DFT-r2SCAN predicts that a Ge dangling bond (backed by two Si and one Ge) with added H near the interface of SiO2 on relaxed Si0.25Ge0.75(001) (depth in Si₀.₂₅Ge₀.₇₅ = 0.9 Å, relative to interface 1) (remark: one site in one model; this method missed its lab check) has a Ge-H bond length (charge state 0) of 1.537 Å, a harmonic Ge-H stretch wavenumber (charge state 0) of 2061 cm-1, an anharmonic Ge-H stretch wavenumber (charge state 0) of 1992 cm-1, a harmonic Ge-D stretch wavenumber (charge state 0) of 1468 cm-1 and an anharmonic Ge-D stretch wavenumber (charge state 0) of 1433 cm-1. ωB97X-D3(BJ) predicts that gaseous Ge2H4 (name: digermene) has a Ge-H bond length of 1.531 Å and a Ge-Ge distance of 2.231 Å.